Calculated properties

Au2 C1 N1 Nb4 (P-3m1); r2SCAN meta-GGA; ρλ product along the least favorable axis 19.1 ×10⁻¹⁶ Ω m²